Simulation summary

HSEsol predicts that MgCd3S4 in P3m1 (+3% uniaxial strain along [0001]) has a theoretical band gap of 2.34 eV. PET-OMat-S (machine-learned potential) predicts that orthorhombic B4V3 in No. 71 (-2% axial strain in the [100] direction) has an energy relative to the unstrained cell of 6.135 meV/atom and a uniaxial stress, positive in tension of -11.42 GPa. hybrid DFT (HSE06) predicts that Hg4S3Te in Pmn21 (remark: doubtful: the gap is so narrow that the bands may be inverted) has a hole mass (harmonic mean over directions) of 0.086 m_e. hybrid DFT (HSE06) predicts that rhombohedral AlIn4PSb4 in No. 160 has a volume of 31.9 Å³ per atom. SCAN+rVV10 predicts that rhombohedral CdMg3S3Te in No. 160 (+1% axial strain in the [11-20] direction) has a theoretical smallest direct gap of 2.058 eV. DFT (LDA) predicts that orthorhombic Hf2Ni3Pt3Zn3Zr in No. 44 has a density of states within about 0.4 eV of the Fermi level of 0.620 states/eV per atom. revTPSS gives SrAgCuGe2 in I-4m2 a volume of 19.2 Å³ per atom. DFT (PBEsol) gives hexagonal NPdZr2 in No. 194 a phonon-limited resistivity at 300 K of 68.3 μΩ cm. HISS gives Zr3N2 in R-3m a lowest optical phonon at the zone centre (negative if imaginary) of 120.1 cm⁻¹. DFT (PBEsol) gives orthorhombic AlGa3P2Sb2 in No. 35 a transverse speed of sound in a polycrystal of 2.866 km/s and an elastic Debye temperature of 327.8 K. MACE-MPA-0 (machine-learned potential) predicts that Zr3VCo2 in Fmm2 has a bulk modulus of 115 GPa. DFT (PBEsol) predicts that monoclinic CFe2Si2Y2 in No. 12 (remark: without LO-TO splitting) has a highest zone-center phonon of 878 cm⁻¹. SG4 gives hexagonal CGeNbTi in No. 186 a formation energy of -0.80 eV per atom. r2SCAN+rVV10 predicts that tetragonal CdPb6S7 in No. 139 has a formation energy of -0.73 eV per atom. DFT (PBEsol) gives tetragonal MgRu2Sc3 in No. 123 a theoretical band gap of 0.00 eV. DFT (PBEsol) gives tetragonal Ag2GeMgS4 in No. 121 (remark: without LO-TO splitting) a highest zone-center phonon of 363 cm⁻¹.